HSE06 predicts that O interstitial in amorphous InGaZnO₄ (cooling rate 3 K/ps) (at a site where it rests at charge 0 as a peroxide ion, with O bonded to Ga at 1.98 Å, In at 2.13 Å, and O bonded to Zn at 2.01 Å, In at 2.23 Å) (remark: a learned potential made the glass; not checked against measurements, and a related check on crystals missed; a single hole may be bound too weakly; one site in one model) has an effective correlation energy U of -0.26 eV.